DFT results

Task: estimate the r2SCAN result for BeCu2Cl4 [#121].
Answer: cell volume per atom 20 Å3/atom